Computed values

| Formula | Symmetry | System | Functional | Remark | E_surf [J m-2] |
|---|---|---|---|---|---|
| (110)-oriented Re₅NbTe₈ surface | P1 | - | r2SCAN+rVV10 | - | 0.51 |
| Si2C | P43212 | (112) surface | DFT-r2SCAN | may be polar | 1.67 |
| (10-2)-oriented PoSe₃ surface | P2₁/m | - | r2SCAN+rVV10 | perhaps lowered by a distortion | 0.19 |
| LaYIn2Bi4 | Pm | (110) surface | r2SCAN+rVV10 | - | 0.72 |
| (211)-oriented Sn₁₄Ga₂Dy surface | F-43m | - | DFT-r2SCAN | - | 0.62 |
| (110)-oriented Sn₄CaTe₅ surface | I4/m | - | r2SCAN+rVV10 | - | 0.39 |
| (100)-oriented La₂BaS₄ surface | I-42d | - | DFT-r2SCAN | perhaps lowered by a distortion | 0.71 |
| (010)-oriented Zn₂GeS₂ surface | Imm2 | - | DFT-r2SCAN | - | 0.48 |
| (100)-oriented BiAl₂InSb₂ surface | P-4m2 | - | r2SCAN+rVV10 | - | 0.62 |
| (100)-oriented thallium bismuth ditelluride surface | Fd-3m | - | r2SCAN+rVV10 | - | 0.32 |
| (010)-oriented Sb₃AsO₆ surface | Pc | - | r2SCAN+rVV10 | - | 0.54 |
| (110)-oriented Cs₂NO₃Br surface | Pnma | - | r2SCAN+rVV10 | - | 0.25 |
| (11-20)-oriented AlSrLiSb₂ surface | P3m1 | - | DFT-r2SCAN | - | 0.49 |
| (111)-oriented GaCd₂Mg₄Li surface | I4/mcm | - | DFT-r2SCAN | - | 0.71 |
| (221)-oriented Zr₃Al₄O₁₂ surface | P4/nbm | - | DFT-r2SCAN | - | 1.37 |
| (01-13)-oriented SnMg₆O₃ surface | P-3m1 | - | DFT-r2SCAN | - | 0.62 |
| (101)-oriented Bi₂CuLi₅ surface | P-4m2 | - | DFT-r2SCAN | may be polar | 0.45 |
| (210)-oriented LaSiP₂F surface | Pca2₁ | - | DFT-r2SCAN | - | 0.71 |
| (111)-oriented Ir₂MgO₄ surface | Fd-3m | - | DFT-r2SCAN | - | 1.44 |
| (100)-oriented Th₃PbO₈ surface | P4/nbm | - | DFT-r2SCAN | - | 1.04 |
| (021)-oriented NbTlSe₃ surface | Cmc2₁ | - | r2SCAN+rVV10 | - | 0.32 |
| (110)-oriented HgAg₂GeTe₃S surface | Cm | - | r2SCAN+rVV10 | - | 0.37 |
| (001)-oriented Al₃AsS₃ surface | Cm | - | DFT-r2SCAN | may be polar | 0.79 |
| (001)-oriented ordered CdSb₀.₇₅As₀.₂₅ surface | P2₁ | - | r2SCAN+rVV10 | - | 0.55 |
| (102)-oriented scandium sesquitelluride surface | Fddd | - | DFT-r2SCAN | - | 0.45 |
| (111)-oriented Y₃Se₄ surface | Cmmm | - | DFT-r2SCAN | - | 0.66 |
| (201)-oriented PbAs₂Te₄ surface | C2/m | - | r2SCAN+rVV10 | - | 0.26 |
| (311)-oriented Co₂FeSc surface | Fm-3m | - | DFT-r2SCAN | - | 2.09 |
| (221)-oriented orthorhombic SnTi₃ surface | - | - | DFT-r2SCAN | - | 1.63 |
| (210)-oriented magnesium thioindate surface | Fd-3m | - | DFT-r2SCAN | - | 0.58 |
| (110)-oriented Al₂BeSiN₄ surface | I-4 | - | r2SCAN+rVV10 | may be polar | 3.14 |
| Ta5Nb4Ni28 | C2/m | (100) surface, no spin | DFT-r2SCAN | - | 2.94 |